DFT results

atomic Cl adsorbed on Si-terminated IrSi(011) (axes b < a < c) precovered with 5.1 OH per nm², 1.57 nm² cell by rev-vdW-DF2 → closest Cl(ads)–Ir(surf) contact 2.49 Å